formula & symmetry & system & theory & remark & result \\
\hline
ordered PtNiGe0.5Si0.5 & #99 & - & r2SCAN & - & DOS within ~0.4 eV of EF 0.189 states/eV per atom \\
FeRuRh8Ni2 & #8 & - & MACE-MPA-0 (machine-learned potential) & - & compression modulus 248 GPa \\
TiWMoAl(110) slab & #216 & 6.6 Å thick film & r²SCAN+SOC & - & surface energy 2.37 J/m^2 \\
Zr4RuAlC2(11-20) slab & #187 & 4.9 Å thick film & r2SCAN & - & DOS within ~0.2 eV of EF 0.807 states/eV per atom \\
ordered Cd0.75Hg0.25Te & #156 & neutral vacant cadmium site (site 3 of 3), supercell of 32 atoms & TASK & doubtful: the moment doesn't fit the electron count, so bands are partly filled on this k-mesh & total spin moment ms of the cell 0.600 Bohr magnetons; highest spin magnetic moment among all atomic sites 0.088 Bohr magnetons \\
Zn2GaNO2 & Cmc21 & - & SevenNet-0 (machine-learned potential) & - & lowest q = 0 optical phonon frequency ν_opt (minus sign if imaginary) 102.6 cm⁻¹ \\
Cu2ZnSiS2Te2 & #42 & chlorine substituting for sulfur, sublattice concentration 1/8 & r2SCAN & - & unit cell dimension a 8.186 Å; lattice constant b 8.052 Å; cell parameter along the c axis 10.99 Å; average distance from the dopant site to its 4 nearest neighbors 2.604 Å; volumetric strain based on volume per atom 2.731 % \\
Al2GaB3N6 & #157 & - & LDA & doubtful: it includes the strain energy of another functional's geometry & AlBN2–GaBN2 mixing energy (P3m1 endmembers as reference) -1.598 meV/atom \\